{"compound": "the reaction Co(iPr-dad)2* → Co(iPr-dad)* + iPr-dad* on Si-terminated CoSi2(111) precovered with 16.1 Si per nm²", "system": "1.49 nm² cell, iPr-dad: 1,4-diisopropyl-1,4-diazabutadiene", "method": "r²SCAN+rVV10//rev-vdW-DF2", "remark": "the same calculation in rev-vdW-DF2 missed its lab check on clean surfaces' barriers; the surface itself rearranges; only an estimate, as no saddle converged", "reaction barrier measured from the adsorbed reactant [eV]": 1.64, "transition-state energy relative to the gas-phase reactant [eV]": -0.03}
{"compound": "the reaction Ni(CO)4* → Ni(CO)3* + CO* on Si-terminated NiSi2(111) precovered with 5.2 CH3 per nm²", "system": "1.15 nm² cell", "method": "r²SCAN+rVV10//rev-vdW-DF2", "remark": "the same calculation in rev-vdW-DF2 missed its lab check on clean surfaces' barriers", "reaction barrier measured from the adsorbed reactant [eV]": 0.37}
{"compound": "elementary step RhCl(CO)₂* → Rh(CO)₂* + Cl* on RhAl(110) (Al/Rh termination, CH₃CH(CH₂)CH₃ precoverage 3.0 nm⁻²)", "system": "lateral cell area: 1.01 nm²", "method": "r²SCAN+rVV10//rev-vdW-DF2", "remark": "the same calculation in rev-vdW-DF2 missed its lab check on clean surfaces' barriers", "reaction barrier measured from the adsorbed reactant [eV]": 0.24, "transition-state energy relative to the gas-phase reactant [eV]": -3.46}
{"compound": "CH₃CH₂I* → CH₂CH₂I* + H* step on iridium(111) carrying 2.5 preadsorbed N,N'-dimethylacetamidinate (Me-amd) ligands per nm²", "system": "1.61 nm² cell, Me-amd: N,N'-dimethylacetamidinate", "method": "r²SCAN+rVV10//rev-vdW-DF2", "remark": "the same calculation in rev-vdW-DF2 missed its lab check on clean surfaces' barriers", "reaction barrier measured from the adsorbed reactant [eV]": 0.80, "reverse E_a relative to isolated adsorbed products [eV]": 1.01, "transition-state energy relative to the gas-phase reactant [eV]": -0.11}
{"compound": "AlH(CH₃)₂* → AlH(CH₃)* + CH₃* over NiAl(110) terminated by Al and Ni, CH₂CHCH₂ precoverage 3.2 nm⁻²", "system": "lateral cell area: 0.94 nm²", "method": "RPBE//rev-vdW-DF2", "remark": "the saddle has no imaginary mode on a rigid slab", "reaction barrier measured from the adsorbed reactant [eV]": 0.48, "reverse E_a relative to isolated adsorbed products [eV]": 0.48, "transition-state energy relative to the gas-phase reactant [eV]": 0.03, "ΔE_a,app (covered − clean), with gas-phase reference states [eV]": 0.57}
{"compound": "reaction CHCHCCHC* → CHCHCCH* + C* on Mo/Si-terminated tetragonal MoSi₂(110)", "method": "rev-vdW-DF2", "remark": "this method missed its lab check", "reaction barrier measured from the adsorbed reactant [eV]": 1.35}
{"compound": "Al(CH₃)₂F* → Al(CH₃)₂* + F* on Pt(111)", "method": "r²SCAN+rVV10//rev-vdW-DF2", "remark": "the same calculation in rev-vdW-DF2 missed its lab check; a bond is so stretched that an adsorbate may be little more than its pieces; the barrier may be far too high, as the path may not begin at the reactant's lowest pose; a reactant or product has no intact minimum", "reaction barrier measured from the adsorbed reactant [eV]": 1.78}
{"compound": "reaction MoCp2Cl2* → MoCp2Cl* + Cl* on Mo(110) precovered with 14.3 Zn per nm²", "system": "lateral cell area: 1.75 nm²", "method": "optB88-vdW//rev-vdW-DF2", "remark": "the same calculation in rev-vdW-DF2 missed its lab check on clean surfaces' barriers", "reaction barrier measured from the adsorbed reactant [eV]": 0.13, "transition-state energy relative to the gas-phase reactant [eV]": -1.24}
{"compound": "reaction Cu(cyclo[CCHCHCHCH])* → Cu* + cyclo[CCHCHCHCH]* on Al/Cu-terminated η2-CuAl(001) (axes b < c < a)", "method": "rev-vdW-DF2", "remark": "this method missed its lab check", "reaction barrier measured from the adsorbed reactant [eV]": 0.50}
{"compound": "the reaction HCOOH* → CHOH* + O* on Ru(0001) precovered with 0.6 cymene per nm²", "system": "1.59 nm² cell, cymene: p-cymene", "method": "RPBE//rev-vdW-DF2", "reaction barrier measured from the adsorbed reactant [eV]": 0.78}
{"compound": "CF₃C(O)₂CC(CF₃)O* → CC(CF₃)O* + CF₃C(O)O* on Rh(100)", "method": "optB88-vdW//rev-vdW-DF2", "remark": "the same calculation in rev-vdW-DF2 missed its lab check", "reaction barrier measured from the adsorbed reactant [eV]": 0.64}
{"compound": "the reaction SiH3CH3* → CH3* + SiH3* on Si-terminated tetragonal WSi2(112) precovered with 14.5 Si per nm²", "system": "1.24 nm² cell", "method": "r²SCAN+rVV10//rev-vdW-DF2", "remark": "the same calculation in rev-vdW-DF2 missed its lab check on clean surfaces' barriers; the surface itself rearranges; the layer rearranges into a lower form than its reference; an adsorbed state may be short-lived; the search may have missed a lower arrangement of the layer", "reaction barrier measured from the adsorbed reactant [eV]": 1.92}
{"compound": "reaction Ti(CH3)2Cp2* → Ti(cyclo[CCHCHCHCH])(CH3)2(Cp)* + H* on Si/Ti-terminated C54-TiSi2(131) (axes a < b < c)", "method": "rev-vdW-DF2", "remark": "this method missed its lab check", "reaction barrier measured from the adsorbed reactant [eV]": 0.93, "transition-state energy relative to the gas-phase reactant [eV]": -0.94}
{"compound": "rearrangement of Hf(NH₂)I₃* into Hf(HI)(NH)I₂* on the Hf/N termination of HfN(100)", "method": "r²SCAN+rVV10//rev-vdW-DF2", "remark": "the same calculation in rev-vdW-DF2 missed its lab check", "reaction barrier measured from the adsorbed reactant [eV]": 2.94}
{"compound": "surface reaction SiI₂N(CH₃)₂_ads → SiIN(CH₃)₂_ads + I_ads on Ti₅Si₃(0001), Si/Ti termination", "method": "RPBE//rev-vdW-DF2", "remark": "the program warned about an electronic state", "reaction barrier measured from the adsorbed reactant [eV]": 0.68}
{"compound": "reaction Ni(Me-amd)* → Ni(CH3NC(CH3)NCH2)* + H* on Al-terminated Ni2Al3(10-11)", "system": "Me-amd: N,N'-dimethylacetamidinate", "method": "rev-vdW-DF2", "remark": "this method missed its lab check; the barrier may be too low, as DFT didn't follow the whole path", "reaction barrier measured from the adsorbed reactant [eV]": 0.66}
{"compound": "CH₃CH(CH₂)CH₃* dissociating to CH₃C(CH₂)CH₃* + H* on Al/Cu-terminated θ-CuAl₂(101)", "method": "r²SCAN+rVV10//rev-vdW-DF2", "remark": "the same calculation in rev-vdW-DF2 missed its lab check", "reaction barrier measured from the adsorbed reactant [eV]": 1.12}
{"compound": "H loss from cyclic CCHCHCHCHCH* to cyclic CCCHCHCHCH* and adsorbed H on Si-terminated Mo₅Si₃(110)", "method": "rev-vdW-DF2", "remark": "this method missed its lab check", "reaction barrier measured from the adsorbed reactant [eV]": 0.77}
{"compound": "the reaction SiH2I2* → SiH2I* + I* on Co/Si-terminated CoSi(100) precovered with 0.6 iPr-dad per nm²", "system": "1.56 nm² cell, iPr-dad: 1,4-diisopropyl-1,4-diazabutadiene", "method": "optB88-vdW//rev-vdW-DF2", "remark": "the same calculation in rev-vdW-DF2 missed its lab check on clean surfaces' barriers; an adsorbed state may be short-lived; it may split as it lands", "reaction barrier measured from the adsorbed reactant [eV]": 0.15}
{"compound": "SiH₃Cl* → SiH₃* + Cl* on Ru/Si-terminated RuSi(110) (CsCl-type) with 14.4 Si per nm² already adsorbed", "system": "lateral cell area: 0.97 nm²", "method": "optB88-vdW//rev-vdW-DF2", "remark": "the same calculation in rev-vdW-DF2 missed its lab check on clean surfaces' barriers", "reaction barrier measured from the adsorbed reactant [eV]": 0.90, "transition-state energy relative to the gas-phase reactant [eV]": 0.51}
{"compound": "SiBr(CH₃)₂* → Si(CH₃)₂* + Br* on W(110)", "method": "optB88-vdW//rev-vdW-DF2", "remark": "the same calculation in rev-vdW-DF2 missed its lab check", "reaction barrier measured from the adsorbed reactant [eV]": 0.07}
{"compound": "elementary step *AlH₂(acac) → *AlH₂ + *acac on the Al/Ru termination of RuAl(110)", "system": "acac: acetylacetonate", "method": "r²SCAN+rVV10//rev-vdW-DF2", "remark": "the same calculation in rev-vdW-DF2 missed its lab check; only an estimate, as no saddle converged; the slab's lower magnetic state isn't used", "reaction barrier measured from the adsorbed reactant [eV]": 2.64, "transition-state energy relative to the gas-phase reactant [eV]": -1.60}
{"compound": "the reaction cyclo[CH(SiH3)CHCHCHCH]* → (Cp)* + SiH3* on Si-terminated ZrSi2(021) (axes c < a < b)", "method": "rev-vdW-DF2", "remark": "this method missed its lab check", "reaction barrier measured from the adsorbed reactant [eV]": 0.88, "transition-state energy relative to the gas-phase reactant [eV]": -0.47}
{"compound": "the reaction Mo(N(CH3)2)4(NH2)* → Mo(N(CH3)2)4* + NH2* on Mo/N-terminated β-Mo2N(001)", "method": "rev-vdW-DF2", "remark": "this method missed its lab check", "reaction barrier measured from the adsorbed reactant [eV]": 0.93}